Computed values

- FeMnP<sub>2</sub> [Pmc2<sub>1</sub>]: r2SCAN E<sub>f</sub> -0.50 eV per atom
- ScEuLi<sub>2</sub>F<sub>8</sub> [I-4]: r2SCAN E<sub>f</sub> -3.81 eV per atom
- BaCuP2 [Cmcm]: r2SCAN E<sub>f</sub> -0.70 eV per atom
- Mn2FeReO6 [P21/c]: r2SCAN+U E<sub>f</sub> -1.83 eV per atom